formula & symmetry & system & functional & remark & surface energy γ [J/m^2] \\
\hline
SnGe4 & I41/a & (100) surface & r2SCAN+rVV10 & - & 1.20 \\
monoclinic NaAlGe₂P₄ & Pc & (100)-oriented surface & DFT-r2SCAN & may be polar & 0.58 \\
orthorhombic CaSc₂O₃F & Cmcm & (130)-oriented surface & DFT-PBEsol & - & 1.00 \\
orthorhombic TlReO₄ (thallium perrhenate) & Pbcn & (111)-oriented surface & r2SCAN+rVV10 & - & 0.23 \\
orthorhombic ordered Ta₀.₅Nb₀.₅N & Imm2 & (011)-oriented surface & DFT-r2SCAN & - & 3.18 \\
monoclinic SrY₄Si₃O₁₃ & P2₁/m & (010)-oriented surface & DFT-r2SCAN & may be polar & 2.04 \\
orthorhombic PrRu₂B₂ & Fddd & (111)-oriented surface & DFT-r2SCAN & - & 1.72 \\
NaCu4Cd2ZnGa4 & P4/mbm & (310) surface & DFT-r2SCAN & - & 0.87 \\
cubic W₃Rh₂SiC & Fd3̄m & (211)-oriented surface & DFT-r2SCAN & - & 2.50 \\
orthorhombic Ba₈Sn₃Sb₄O₂₄ & Cmmm & (201)-oriented surface & DFT-r2SCAN & - & 1.14 \\
tetragonal CsNa₂VS₄ & I4̄2m & (101)-oriented surface, alternative termination & DFT-r2SCAN & perhaps lowered by a distortion & 0.38 \\
rhombohedral HfTaC₂ & R3̄m & (101̄4)-oriented surface & DFT-r2SCAN & - & 1.75 \\
tetragonal Cs₈PdI₆ & I4/mmm & (301)-oriented surface & r2SCAN+rVV10 & - & 0.21 \\
Ca4TiN4 & P-1 & (1-12) surface & DFT-r2SCAN & - & 1.21 \\
orthorhombic CsIrPtSiAs & Imm2 & (001)-oriented surface & DFT-r2SCAN & - & 0.32 \\
hexagonal BaPd₅ & P6/mmm & (112̄1)-oriented surface & DFT-r2SCAN & - & 1.24 \\
monoclinic CdSnO₂(OH)₂ & Cm & (310)-oriented surface & DFT-r2SCAN & may be polar & 0.76 \\
tetragonal V₃Re₄Al & I4/mmm & (114)-oriented surface & DFT-r2SCAN & - & 3.20 \\
monoclinic Na₂CuVSe₄ & C2 & (201̄)-oriented surface & r2SCAN+rVV10 & - & 0.21 \\
CaYGaGeO6 & Pm & (11-1) surface & r2SCAN+rVV10 & - & 1.78 \\
tetragonal Ba₂Bi & I4/mmm & (112)-oriented surface & r2SCAN+rVV10 & - & 0.51 \\
cubic BaTcO₃ & Pm3̄m & (110)-oriented surface & DFT-r2SCAN & - & 1.50 \\
ScAl3O6 & Pna21 & (112) surface & DFT-r2SCAN & - & 1.58 \\
LiNbO3-type zinc metagermanate & R3c & (101̄4)-oriented surface & DFT-r2SCAN & - & 1.28 \\